Compound & Space group & Functional & Frequency of the most intense IR-active phonon [1/cm] & IR intensity of the most intense mode [km/mol] & Total intensity of the IR-active modes [km/mol] & Largest ω$_{LO}$ among the polar modes [1/cm] \\
\hline
Ca$_{4}$F$_{5}$N & Immm, No. 71 & r2SCAN & 386 & 845 & 4166 & 558 \\
YAlTiO5 & Pbam & r2SCAN & 470 & 1022 & 8270 & 866 \\
H$_{10}$Mn$_{3}$N$_{4}$O$_{2}$S$_{8}$Sb$_{4}$ & P$\bar{1}$, No. 2 & r²SCAN+rVV10 and PBEsol+U & 3505 & 4253 & 17224 & 3516 \\
AsGaSiTe & P3m1, No. 156 & r²SCAN+rVV10 and r²SCAN & 340 & 188 & 380 & 437 \\
BeSe$_{2}$Zn & Pmn2$_{1}$, No. 31 & r2SCAN & 429 & 392 & 1401 & 538 \\
coesite (O$_{2}$Si) & - & r2SCAN & 1069 & 569 & 2534 & 1264 \\
BS$_{3}$Tl & P2$_{1}$/c, No. 14 & r2SCAN & 635 & 309 & 1091 & 749 \\
γ-Li$_{3}$PS$_{4}$ & - & r2SCAN & 533 & 456 & 3137 & 590 \\
GeSe$_{4}$Sn$_{3}$ & Pm, No. 6 & r²SCAN+rVV10 and r²SCAN & 125 & 920 & 3015 & 217 \\
Cl$_{3}$MoSe & C2/c, No. 15 & r²SCAN+U+rVV10 and HSE06 & 331 & 184 & 633 & 358 \\
Ba$_{2}$O$_{7}$V$_{2}$ & C2/m, No. 12 & r2SCAN & 747 & 3117 & 9717 & 951 \\
LaY5N6 & C2/m & r2SCAN & 74 & 8022 & 28215 & 540 \\